| formula | space group | functional | result |
|---|---|---|---|
| AgPt₂Ba₂ | No. 71 | DFT-r2SCAN | Allen-Dynes logarithmic average frequency ωln calculated with the r2SCAN functional 7.1 meV; product λ⟨ω²⟩ of EPC constant and mean square phonon frequency 20 meV² |
| Nb₈Zr | No. 148 | DFT-r2SCAN | Allen-Dynes logarithmic average frequency ωln calculated with the r2SCAN functional 10.5 meV; λL (clean limit, r2SCAN) 57 nm; coherence length ξ of the defect-free superconductor calculated with the r2SCAN functional 6 nm; Fermi-surface variation of the superconducting energy gap Δ calculated with r2SCAN 16 %; r2SCAN-calculated λ × mean-squared phonon energy 415 meV² |
| Nb3As2Te2 | P-3m1 | DFT-r2SCAN | Allen-Dynes logarithmic average frequency ωln calculated with the r2SCAN functional 11.3 meV; λL (clean limit, r2SCAN) 105 nm; coherence length ξ of the defect-free superconductor calculated with the r2SCAN functional 51 nm; Fermi-surface variation of the superconducting energy gap Δ calculated with r2SCAN 60 %; r2SCAN-calculated λ × mean-squared phonon energy 193 meV² |
| Hf₃ScN₄ | No. 221 | DFT-r2SCAN | Allen-Dynes logarithmic average frequency ωln calculated with the r2SCAN functional 29.1 meV; λL (clean limit, r2SCAN) 31 nm; coherence length ξ of the defect-free superconductor calculated with the r2SCAN functional 179 nm; Fermi-surface variation of the superconducting energy gap Δ calculated with r2SCAN 57 %; r2SCAN-calculated λ × mean-squared phonon energy 1057 meV² |